{"formula": "single adsorbed Ru atom at a B step on Ru(0001) with a triangular microfacet and an ordered Al in every third edge site", "xc": "transition-state theory on r²SCAN+rVV10 with PBEsol's prefactor", "remark": "this method missed its lab check on barriers; the program warned about an electronic state; functionals disagree on its spin; the slab's magnetism may be an artefact; the added element's arrangement is assumed; the prefactor is assumed, and may be tenfold off", "exchange-mediated step-descent rate per path, 25 °C [s⁻¹]": 3e+08, "exchange-mediated step-descent rate per path, 100 °C [s⁻¹]": 1.9e+09, "exchange-mediated step-descent rate per path, 250 °C [s⁻¹]": 1.7e+10, "exchange-mediated step-descent rate per path, 400 °C [s⁻¹]": 5.4e+10}